{"formula": "slab model of the monoclinic Hf₀.₅Zr₀.₅O₂ (110) surface (P21/c, free-standing, 8 cation layers)", "case": "Hf and Zr in alternate planes, with 3 NH3 taken up on each face per 38 Å² cell", "xc": "r²SCAN+rVV10", "remark": "not checked against measurements; some molecules are loosely bound and turn easily; sensitive to the arrangement of H", "average Bader charge of O bonded to 3 cations at the surface with the lower vacuum level [e]": -1.31, "average bond length of 1-fold cation-coordinated OH at the termination with the lower vacuum level [Å]": 2.04, "atoms-in-molecules (AIM) charge averaged over OH species bonded to 1 cation on the face with the lower-lying vacuum level [e]": -0.71}